Computed values

compound	space group	system	functional	remark	result
GeSi2O6	C2	under uniaxial strain of -1% in the [100] direction	PBE	-	strain-induced change in total energy 0.345 meV atom⁻¹; longitudinal stress in uniaxial tension (+) or compression (−) -0.638 GPa
Ge9Si	I-4m2	+1.12% shear strain between [001] and [110]	Tersoff (force field)	-	strain-induced change in total energy 0.590 meV atom⁻¹; stress in shear 0.752 GPa
Ti2CaBaO6	Pmm2	under uniaxial strain of +4.5% in the [010] direction, other dimensions fixed	r²SCAN	doubtful	strain-induced change in total energy 19.76 meV atom⁻¹
Ga8P3As5	P2	-0.75% uniaxial strain along [100]	CHGNet 0.3.0 (machine-learned potential)	-	strain-induced change in total energy 0.146 meV atom⁻¹; longitudinal stress in uniaxial tension (+) or compression (−) -0.245 GPa
Ba2TiVS6	P-3m1	+0.75% uniaxial strain along [11-20]	PET-OMAD-S (machine-learned potential)	-	strain-induced change in total energy 0.264 meV atom⁻¹; longitudinal stress in uniaxial tension (+) or compression (−) 0.517 GPa
ZnMgO2	R-3m	under uniaxial strain of -2.25% in the [0001] direction, other dimensions fixed	PBE+U+D3(BJ)-ATM	-	strain-induced change in total energy 4.977 meV atom⁻¹; longitudinal stress in uniaxial tension (+) or compression (−) -7.330 GPa
Heusler MnCo2Si	-	under +2.25% shear between [110] and [001]	PET-OMat-S (machine-learned potential)	-	strain-induced change in total energy 2.579 meV atom⁻¹; stress in shear 3.259 GPa
ZnSr2N2	I4/mmm	(001) biaxial strain, ε = -1%	PBE	-	strain-induced change in total energy 1.621 meV atom⁻¹; ⟨σ_∥⟩ (tension positive) -1.421 GPa
Ge5Si3	P3m1	+1% biaxial strain in the (0001) plane	PBE	-	strain-induced change in total energy 2.453 meV atom⁻¹; ⟨σ_∥⟩ (tension positive) 1.722 GPa
La2Lu2N3F3	Pm	+2% biaxial strain in the (001) plane	PBEsol	-	strain-induced change in total energy 5.794 meV atom⁻¹; ⟨σ_∥⟩ (tension positive) 3.148 GPa
PtKCsF6	F-43m	under uniaxial strain of +3% in the [111] direction	PBE	-	strain-induced change in total energy -0.162 meV atom⁻¹; longitudinal stress in uniaxial tension (+) or compression (−) -0.033 GPa
Ir5Ru3	Amm2	+2.4% equibiaxial strain in (001), other strain components zero	PET-OMat-S (machine-learned potential)	-	strain-induced change in total energy 36.22 meV atom⁻¹; ⟨σ_∥⟩ (tension positive) 15.97 GPa
CuRh2O4	Fd-3m	+0.5% biaxial strain in the (001) plane	MACE-MPA-0 (machine-learned potential)	-	strain-induced change in total energy 0.142 meV atom⁻¹; ⟨σ_∥⟩ (tension positive) 0.405 GPa
Sc2GaAlO6	Cm	-0.75% uniaxial strain along [100]	SevenNet-0 (machine-learned potential)	-	strain-induced change in total energy 0.272 meV atom⁻¹; longitudinal stress in uniaxial tension (+) or compression (−) -1.027 GPa
Al5InSb6	C222	under uniaxial strain of +3.6% in the [100] direction, other dimensions fixed	PBEsol	doubtful	strain-induced change in total energy 9.095 meV atom⁻¹
Hf2CN	R-3m	(0001) biaxial strain, ε = +1%	MACE-MPA-0 (machine-learned potential)	-	strain-induced change in total energy 4.379 meV atom⁻¹; ⟨σ_∥⟩ (tension positive) 5.772 GPa